Calculated properties

Q: What does SOGGA give for HfTaN (Pmn21)?
A: The formation energy is -1.3 eV per atom.

Task: estimate the optB88-vdW result for HfNb2Ru3 (P4/mmm) (remark: doubtful: it includes the strain energy of another functional's geometry).
Answer: formation energy -0.4 eV per atom

Task: estimate the AM05 result for Ca2HfZr3Ir4 (C222) (remark: doubtful: it includes the strain energy of another functional's geometry).
Answer: formation energy -0.6 eV per atom

Task: estimate the rev-vdW-DF2 result for Zr2TiRh9 (P-3m1) (remark: doubtful: it includes the strain energy of another functional's geometry).
Answer: formation energy -0.7 eV per atom